Computed values

aqueous equilibrium [MoO3(C2H3O2)]⁻ + C2H4O2 ⇌ [MoO3(C2H3O2)(C2H4O2)]⁻, ligand, in any protonation state: acetate by PBE0-D3(BJ)/SMD//B3LYP-D4 with no outer waters (remark: not checked against measurements, and ωB97M-V/SMD's mean absolute error on binding constants is 8.1 log units) -> log10(K$_{eq}$) at T = 25 °C -1.8
aqueous equilibrium [CrO2Cl(OH)] + Cl⁻ + H2O + H⁺ ⇌ [CrO2Cl2(H2O)2] by ωB97M-V/C-PCM//B3LYP-D4 with no outer waters and a literature proton hydration energy (remark: not checked against measurements, and ωB97M-V/SMD's mean absolute error on binding constants is 8.1 log units) -> log10(K$_{eq}$) at T = 25 °C -7.4
aqueous speciation reaction [ZrCl$_{3}$(OH)(H$_{2}$O)$_{2}$] + Cl⁻ + H⁺ = [ZrCl$_{4}$(H$_{2}$O)$_{2}$] + H$_{2}$O by ωB97M-V/C-PCM//B3LYP-D4 with no outer waters and a literature proton hydration energy (remark: not checked against measurements, and ωB97M-V/SMD's mean absolute error on binding constants is 8.1 log units) -> log10(K$_{eq}$) at T = 25 °C -4.5
the aqueous equilibrium [Sb(OH)3] + C5H8O2 ⇌ [Sb(C5H7O2)(OH)2] + H2O, ligand, in any protonation state: acetylacetonate by PBE0-D3(BJ)/SMD//B3LYP-D4 with no outer waters (remark: not checked against measurements, and ωB97M-V/SMD's mean absolute error on binding constants is 8.1 log units) -> log10(K$_{eq}$) at T = 25 °C -1.7